Simulation summary

Crystal; Symmetry; Case; Theory; Remark; Result; measured
As1 Nb3 P2; #8; +4.5% equibiaxial strain in (001); PET-MAD-S 1.6 (machine-learned potential); -; atomic volume 17.4 Å3/atom; -
Y2O3; P21/m; +1.5% biaxial strain in the (010) plane; PBE0@PBE; -; computed energy gap 5.32 eV; unstrained Y2O3 (Ia-3): band gap = 5.6 eV (approximate)
Mg1 O2 Sn1; -; isolated sheet, biaxial strain ε_∥ = +2%; GGA-PBEsol; doubtful; m_e* 0.83 m_e; -
CdZnSSe; P3m1; -; GGA-PBEsol; -; heat of formation -0.63 eV atom⁻¹; -